First-principles data

* AuAgO2 in Pmna: DFT (r2SCAN) n(Ag 4d) per atom summed over filled states 9.8, DOS-weighted average of E − E_VBM over occupied Ag 4d states -2.78 eV, n(Au 5d) per atom summed over filled states 8.8, DOS-weighted average of E − E_VBM over occupied Au 5d states -4.77 eV, n(O 2p) per atom summed over filled states 5.0, DOS-weighted average of E − E_VBM over occupied O 2p states -4.33 eV